Computed values

transition-state theory on optB88-vdW//r2SCAN+rVV10 run on clean (100)-oriented TiN surface, reaction AlH3(NMe3) → AlH3* + NMe3* (AlH3(NMe3) = trihydrido(trimethylamine)aluminium), 10 Pa gas pressure, 1.16 nm² cell (remark: r2SCAN+rVV10 missed its lab check on sticking probabilities; a lower path may exist; its electronic state is in doubt; the saddle may be that of another motion) finished: Arrhenius parameter E_a for the rate constant from the adsorbed state at 250 °C = 0.48 eV, log10(k/s⁻¹) from the adsorbed state at 250 °C = 9.3, log10 of the backward rate constant (s⁻¹) at 250 °C = 7.0, lg(r_f / s⁻¹) per site, reverse reaction excluded, T = 250 °C = 4.4
transition-state theory on optB88-vdW//r2SCAN+rVV10 run on bare Cu(111), reaction SiH2(NEt2)2 → C8H21N2Si* + H* (by C-H scission; SiH2(NEt2)2 = bis(diethylamino)silane) at a full inhibitor layer of aniline (bound by aniline → C6H6N* + ½ H2; 5.4 per nm²), 1.48 nm² cell, gas at 10 Pa (remark: not checked against measurements; a surface atom is drawn up, over an unknown barrier; from a constrained structure, not a true saddle; with estimated vibrations) finished: Arrhenius parameter E_a for the rate constant from the adsorbed state at 250 °C = 2.41 eV, log10(k/s⁻¹) from the adsorbed state at 250 °C = -11.0, log10 of the reactive uptake coefficient at 250 °C = -23.6
transition-state theory on HSE06-D3(BJ)//r2SCAN+rVV10 run on alpha-cristobalite SiO2(101) with 4.9 surface Si-H sites/nm², reaction Si-H* + HfCp(NMe2)3 → Si-NMe2* + HfH(C5H5)(NMe2)2 (HfCp(NMe2)3 = (cyclopentadienyl)tris(dimethylamido)hafnium), 10 Pa gas pressure, 1.63 nm² cell (remark: r2SCAN+rVV10 missed its lab check on sticking probabilities) finished: Arrhenius parameter E_a for the rate constant from the adsorbed state at 250 °C = 0.70 eV, log10(k/s⁻¹) from the adsorbed state at 250 °C = 3.8, log10 of the backward rate constant (s⁻¹) at 250 °C = 11.1, log10 of the reactive uptake coefficient at 250 °C = -8.9
transition-state theory on HSE06-D3(BJ)//r2SCAN+rVV10 run on amorphous Al2O3 film surface with an areal OH density of 7.2/nm², reaction O-H* + Si3H8 → O-SiH2(SiH3)* + SiH4, 10 Pa gas pressure, 1.11 nm² cell (remark: r2SCAN+rVV10 missed its lab check on sticking probabilities; includes a surface proton's move; one patch of a glass that a learned potential made; other bonds change too; the slab has a lower form; with estimated vibrations) finished: Arrhenius parameter E_a for the rate constant from the adsorbed state at 250 °C = 0.97 eV
transition-state theory on r2SCAN+rVV10 run on amorphous HfO2 with 6.7 OH per nm², reaction O-H* + Hf(NO3)4 → O-Hf(NO3)3* + HNO3 at a full inhibitor layer of butanethiol (bound by BuSH + OH* → C4H9S* + H2O; 3.3 per nm²), less one molecule per cell,, 1.19 nm² cell, gas at 10 Pa (remark: not checked against measurements; a higher saddle may lie on the way; an unconfirmed saddle; one patch of a glass that a learned potential made; with estimated vibrations) finished: Arrhenius parameter E_a for the rate constant from the adsorbed state at 250 °C = 0.48 eV, log10 A (s⁻¹), reaction from the adsorbed state, 250 °C = 13.1, log10(k/s⁻¹) from the adsorbed state at 250 °C = 8.4, log10 of the reactive uptake coefficient at 250 °C = 0.0
transition-state theory on rev-vdW-DF2//r2SCAN+rVV10 run on W(110) (clean surface), reaction Ru(EtCp)2 → C14H17Ru* + H* (by C-H scission; Ru(EtCp)2 = bis(ethylcyclopentadienyl)ruthenium) at a full inhibitor layer of butanethiol (bound by BuSH → C4H9S* + ½ H2; 6.1 per nm²), less one molecule per cell,, 10 Pa gas pressure, 1.48 nm² cell (remark: not checked against measurements; an unconfirmed saddle; the reference layer relaxed to a lower form; with estimated vibrations) finished: Arrhenius parameter E_a for the rate constant from the adsorbed state at 250 °C = 1.35 eV, log10(k/s⁻¹) from the adsorbed state at 250 °C = -0.4, log10 of the backward rate constant (s⁻¹) at 250 °C = 9.0, log10 of the reactive uptake coefficient at 250 °C = -14.6
transition-state theory on optB88-vdW//r2SCAN+rVV10 run on Ru(0001) (clean surface), reaction Hf(NMe2)4 → C8H23HfN4* + H* (by C-H scission; Hf(NMe2)4 = tetrakis(dimethylamido)hafnium) at a full inhibitor layer of pentanenitrile (bound by BuCN → C5H8N* + ½ H2; 2.5 per nm²), 10 Pa gas pressure, 1.57 nm² cell (remark: not checked against measurements; with estimated vibrations) finished: Arrhenius parameter E_a for the rate constant from the adsorbed state at 250 °C = 0.47 eV, log10(k/s⁻¹) from the adsorbed state at 250 °C = 4.1, log10 of the backward rate constant (s⁻¹) at 250 °C = 8.8, log10 of the reactive uptake coefficient at 250 °C = -6.5
transition-state theory on optB88-vdW//r2SCAN+rVV10 run on amorphous Si3N4 with 4.3 NH2 and 4.3 NH per nm², reaction C4H11O3Si* + H2 → Si(nBu)(OH)3 + H* at a full inhibitor layer of butyltrihydroxysilane (bound by Si(nBu)(OH)3 + NH2* → SiC4H11O3* + NH3; 3.4 per nm²), 1.16 nm² cell, gas at 10 Pa (remark: r2SCAN+rVV10 missed its lab check on layers' densities and losses; its edge-sharing tetrahedra may be unusually reactive; one patch of a glass that a learned potential made; the slab has a lower form) finished: Arrhenius parameter E_a for the rate constant from the adsorbed state at 250 °C = 2.89 eV, log10(k/s⁻¹) from the adsorbed state at 250 °C = -17.1, log10 of the backward rate constant (s⁻¹) at 250 °C = -1.7, Arrhenius activation energy for desorption of the gaseous product at 250 °C = 1.31 eV, decadic logarithm of the rate constant for release of the gaseous product from the surface in s⁻¹ at 250 °C = 7.8, log10 of the reactive uptake coefficient at 250 °C = -30.7
transition-state theory on r2SCAN+rVV10 run on AlN(0001), with NH2 on three in four of the top Al atoms and NH3 on the rest, carrying the product of N-H* + Ru(acac)3 → N-Ru(acac)2* + Hacac, reaction Ru(acac)2* + H2 → RuH(acac)* + Hacac, 1.00 nm² cell, gas at 10 Pa (remark: not checked against measurements; a lower path may exist; the polar slab has an unscreened field; the precursor's own reaction is doubtful) finished: Arrhenius parameter E_a for the rate constant from the adsorbed state at 250 °C = 0.94 eV, log10 A (s⁻¹), reaction from the adsorbed state, 250 °C = 10.3, log10(k/s⁻¹) from the adsorbed state at 250 °C = 1.3, log10 of the reactive uptake coefficient at 250 °C = -12.1